First-principles data

Compound	Symmetry	System	Method	Remark	Result
bare TiN(100)	-	reaction GaCl3 → GaCl2* + Cl*, 1.16 nm² cell	rev-vdW-DF2//r2SCAN+rVV10	not checked against measurements; other bonds change too	reaction energy to the adsorbed products, relative to the separated reactants -3.26 eV
gas-phase dissociative ionization e⁻ + Hf(NMe2)4 → Hf(NMe2)3 + NMe2⁺ + 2 e⁻	-	-	B2GP-PLYP-D3(BJ)//ωB97X-D3(BJ)	not checked against measurements; a ground state's spin is unsure; the ion is taken intact, though it has a lower isomer	thermochemical threshold E_th(0 K) 13.00 eV
formation of adsorbed carbon and boron atoms from BC adsorbed on Ru(101̄5)	-	-	harmonic transition-state theory on RPBE//rev-vdW-DF2	-	log₁₀ of the forward rate constant k_f (s⁻¹) at 200 °C 2.6; log₁₀ of the forward rate constant k_f (s⁻¹) at 300 °C 4.4; log₁₀ of the forward rate constant k_f (s⁻¹) at 400 °C 5.6; base-10 logarithm of the per-site reverse rate constant in s⁻¹ at 300 °C and unit coverages 2.8
β-MoSi2	P6222	interstitial Al, in the growth that favours it most, with chemical potentials relative to the elements of -0.06 eV for Al	r2SCAN with HSE06 band edges	an unsure finite-size correction; a lower state may be missing; the guest may have taken a host atom's site; not checked against measurements	formation energy in the +3 charge state with the Fermi level at the valence band maximum 5.98 eV; formation energy in the +2 charge state with the Fermi level at the valence band maximum 6.18 eV; formation energy in the +1 charge state with the Fermi level at the valence band maximum 6.44 eV; defect formation energy at mid-gap 6.71 eV
t-Te	-	Br(Te) defect	hybrid DFT (HSE06)	an unsure finite-size correction; a charge may not be stable; this method missed its lab check on levels	zero-phonon line for hole capture in charge state 0 0.48 eV; relaxation energy E_rel (hole capture, initial charge 0) 0.34 eV; mean phonon energy of the q → q + 1 hole-capture transition with q = 0 9 meV; lower bound on the HR factor for hole capture at charge 0 38.2; classical hole capture barrier (q = 0) 0.02 eV
InGaZnO₄ in the amorphous state	-	O atom (bonded to 3 Ga and 1 Zn; 3.28 Å from the defect) at an O vacancy holding one H (charge +1; as H on metal; the missing O was bonded to 2 In and 1 Zn; nearest metals In at 2.1 Å, In at 2.1 Å, Zn at 2.3 Å, Ga at 2.9 Å and Zn at 3.1 Å)	DFT (r2SCAN)	such values missed their lab check; a learned potential made the glass; the structure isn't a minimum in HSE06	¹⁷O C_Q 4.09 MHz; electric field gradient asymmetry parameter 0.88
atomic hydrogen adsorbed on iridium (111) with fluorine preadsorbed at 7.8 atoms/nm²	-	slab area 1.03 × 10⁻¹⁴ cm² per cell	RPBE//rev-vdW-DF2	the same calculation in rev-vdW-DF2 missed its lab check on clean surfaces	energy of formation from H₂(g) -0.30 eV; ΔE_ads relative to the clean surface (positive = weaker adsorption) 0.08 eV
W (110), bare	-	reaction Mo(C6H6)2 → C12H11Mo* + H* (by C-H scission), 1.13 nm² of surface per supercell	RPBE//r2SCAN+rVV10	r2SCAN+rVV10 missed its lab check on barriers; crowded by its periodic images; the adsorbed molecule has a nearly broken bond	activation barrier from the adsorbed state 1.21 eV